According to HSE06 ΔSCF on r2SCAN+rVV10 geometries, a surface Hf atom (bonded to 5 F and O, and to O of the adsorbate; 0.8 Å below the adsorbate-free surface's top heavy atom) beside intact adsorbed acetylacetone (enol) on fluorinated m-HfO2(-111) at a coverage of 18.3 F atoms nm⁻² (surface concentration Γ = 0.76 nm⁻²) (remark: its lab check passed, but had no case like this; the surface is metastable, as it has a lower form; a bond of the surface opens; less sure for a transition metal in a compound) has a XPS chemical shift of Hf 4f7/2 from the substrate component of 1.93 eV.